Li8O2BrCl3 (space group Amm2, #38) by RPA@r²SCAN => energy of mixing from Li4OBr2 and Li4OCl2 in the I4/mmm structure 5.409 meV/atom
Li4OBrCl (space group Cmcm, #63) by PBEsol+D3 => energy of mixing from Li4OBr2 and Li4OCl2 in the I4/mmm structure 5.865 meV/atom